First-principles data

crystal  symmetry  method  real part of the refractive index for E ∥ b at 589 nm  refractive index n<sub>c</sub> at 589 nm  refractive index along a* (λ = 589 nm)
SrLaCuGaO5  Cm  r2SCAN shifted to the HSE06 gap  1.91  2.15  2.19